DFT results

Crystal & Space group & Case & Functional & Remark & Energy per atom referenced to the Cm-ordered phase with 50% unlike pairs [meV/atom] \\
\hline
monoclinic ordered SnS₀.₅Se₁.₅ & C2/m, monoclinic & C2/m-type order, 46% pairs of dissimilar atoms & r2SCAN0 & doubtful: it includes the strain energy of another functional's geometry & 0.024 \\